Formula  Space group  System  Functional  Remark  Result
underdense amorphous InGaZnO$_4$ of density 4.75 g/cm³  -  Zn atom (neighbours O at 1.87, 1.94, 2.00 and 2.11 Å; nearest metal Ga at 2.88 Å), sample 3, generated by quenching, no defect introduced  r2SCAN  not checked against measurements; a learned potential made the glass  initial-state ΔBE(Zn 1s) vs. the Zn mean in the defect-free film 0.01 eV
pristine (0001) facet of Ru  -  ordered monolayer of the sulfonic acid C4H10O3S (R-SO3H → RSO3* + ½ H2, R = butyl), molecules packed at 3.97 per nm², 1 to a cell  optB88-vdW on rev-vdW-DF2 geometries  not checked against measurements  SAM formation energy per molecule vs the unfunctionalized surface and gas-phase precursor (negative if exothermic) -2.23 eV
tetragonal Ta$_2$Si  I4/mcm  0.2 at.% Si-rich  RPBE + dilute-defect thermodynamics  the same calculation in r2SCAN missed its lab check on diffusion in compounds; a lower path may exist  effective activation energy for Si-vacancy-mediated diffusion in the basal plane at 300 °C (formation + migration) 10.47 eV; apparent basal-plane diffusion activation energy at 300 °C, Si antisite–vacancy complex mechanism, formation plus migration 4.47 eV; apparent basal-plane diffusion activation energy at 300 °C, Ta antisite–vacancy complex mechanism, formation plus migration 14.83 eV; effective activation energy of diffusion perpendicular to the c axis at 300 °C, Si interstitial mechanism, formation and migration included 5.42 eV
acetylacetone (enol) adsorbed on fluorinated rutile TiO2(110), with 5.2 terminal F and 5.2 bridging F per nm²  -  undissociated, 0.87 molecules/nm²  r²SCAN+rVV10  the gap nearly closes, so it's sensitive to the cell and method; the surface is metastable, as it has a lower form  q$_{ads}$ (Bader, net) 0.16 e; vacuum level shift upon adsorption -0.59 eV
gaseous Si(OtBu)  -  name: (tert-butoxo)silicon  binary-encounter-Bethe (BEB) theory on Hartree-Fock orbitals with an ωB97M-V threshold  not checked against measurements  total ionisation cross section σ$_{ion}$ for 50 eV electrons 14.6 Å²; total ionisation cross section σ$_{ion}$ for 70 eV electrons 15.4 Å²; total ionisation cross section σ$_{ion}$ for 100 eV electrons 14.8 Å²; total ionisation cross section σ$_{ion}$ for 200 eV electrons 11.7 Å²; total ionisation cross section σ$_{ion}$ for 500 eV electrons 6.81 Å²; total ionisation cross section σ$_{ion}$ for 1000 eV electrons 4.12 Å²
amorphous HfO$_2$ bearing 6.7 OH groups per square nanometer  -  surface Hf atom (bonded to 6 O, and to F of the adsorbate; 3.1 Å below the adsorbate-free surface's top heavy atom) beside intact adsorbed XeF2, coverage = 0.84/nm2  r²SCAN ΔSCF on r²SCAN+rVV10 geometries  its lab check passed, but had no case like this; one small patch, and a learned potential made the glass; its calibration, in a metal, may not carry over; at best metastable, as a reacted form is lower; less sure for a transition metal in a compound  binding energy E$_b$ of the hafnium 4f7/2 level with respect to the vacuum level of the surface without adsorbates (calibrated to one measured line) 20.95 eV
the third transition state in the aqueous cleavage of the Ga-P bond of GaCl2(H2O)-PH2 (a cluster model of GaP) by H3PO4  -  3 further explicit waters, etchant at 1 mol/L, a path on which the metal first binds the new group; at this point: Ga-P breaks  ωB97M-V/SMD//B3LYP-D4  -  Wiberg bond index of the Ga–P bond to the leaving group 0.24; IAO-derived charge of the gallium center 0.98 e; q$_{IAO}$(leaving P) 0.14 e
Sb_6 cluster on Si(111):H with each top-layer Si atom bonded to one H  -  unreacted on the surface  PBEsol  the same calculation in r2SCAN+rVV10 missed its lab check; rests on an intact structure that is metastable against reacting with the surface; the flat form isn't level  energy of the heaped or upright form less the flat-lying form -1.98 eV